Compound  Space group  Case  Functional  Result
Al4GaN4As  I-4m2  -1.5% uniaxial strain along [001]  HSE06 hybrid DFT  calculated electronic band gap 0.0 eV
pseudobrookite MgTi2O5  -  -  r2SCAN meta-GGA  directionally averaged hole effective mass (harmonic mean) 1.077 m_0